Simulation summary

Pd2Pt5Y [Pbam] was studied in r²SCAN, where its cell parameter a equals 5.647 Å, its b equals 11.48 Å and its unit cell dimension c equals 4.000 Å.
Os6TiTa2Mg3 [Cmmm] was studied in PET-MAD-S 1.6 (machine-learned potential), where its bulk modulus equals 170 GPa.
Within r²SCAN, RhLaPF (100) [P4/nmm] (d_slab = 9.7 Å) is found to have an average distance from each atom to its closest neighbor of 2.396 Å, a z_max − z_min of the slab's atomic positions of 9.505 Å and a shortest interatomic distance of 2.224 Å.
Within N12, Pb substituting for Si (5-fold site) in Mg5Si3 [I4/mcm] (4.17% Pb) is found to have a DOS within ~0.4 eV of E_F of 0.348 states/eV per atom.
A tin-on-manganese substitution in full-Heusler Co2MnGe (1 out of 8) was studied in GGA-PBEsol, where its DOS within ~0.4 eV of E_F equals 0.417 states/eV per atom, its spin polarisation in the vicinity of the Fermi level equals 49.58 %, its net magnetic moment of the simulation cell (spin only) equals 37 μB and its maximum local spin moment equals 3.084 μB.
CaNb2Ru3 [P4/mmm] was studied in MS-B86bl, where its DOS within ~0.4 eV of E_F equals 0.603 states/eV per atom.
SnNiPt3Pd3 [Amm2] was studied in GGA-PBEsol, where its formation enthalpy equals -0.22 eV/atom.
A neutral beryllium monovacancy (site 1 of 2) in hexagonal Laves phase WBe2 (36-atom simulation cell) was studied in GGA-PBEsol, where its DOS within ~0.4 eV of E_F equals 0.293 states/eV per atom.
Within GGA-PBEsol, a neutral silicon monovacancy (next to 4 Si, 2 Ta and 2 V) in VTa2TiSi8 [C2] (36-atom supercell, referenced to the pure elements) is found to have a defect formation energy of 0.15 eV.
Within SG4, neutral potassium on the cesium site in CdK2CsF5 [Immm] (36-atom simulation cell) is found to have a theoretical largest energy gap near the Fermi level of 4.371 eV and a theoretical gap between the highest occupied and lowest unoccupied levels of 4.371 eV.
Hf6YLa7 [Amm2] was studied in HSE, where its formation enthalpy equals 0.18 eV/atom.
Within HSE, AlPt8 (100) [I4/mmm] (d_slab = 12.4 Å) is found to have a theoretical band gap E_g of 0.00 eV.